DFT results

crystal, method, remark, thermodynamic threshold energy at 0 K [eV]
dissociation of an isolated MoO₂ClI molecule into MoO₂I and Cl⁻ upon capture of a free electron, r²SCAN-D4//ωB97X-D3(BJ), not checked against measurements, 0.82
gas-phase dissociative electron attachment e⁻ + SiEtF2 → SiF2 + C2H5⁻, ωB97M-V//ωB97X-D3(BJ), not checked against measurements, 1.70
the gas-phase dissociative electron attachment e⁻ + MnCl(CO)3 → Mn(CO)3 + Cl⁻, ωB97M-V//ωB97X-D3(BJ), not checked against measurements; the double hybrid and the other functionals disagree, 0.62
gas-phase ion-pair dissociation e⁻ + ZrF₃(NH₂) → ZrF₂(NH₂)⁺ + F⁻ + e⁻, B2GP-PLYP-D3(BJ)//ωB97X-D3(BJ), not checked against measurements, 10.39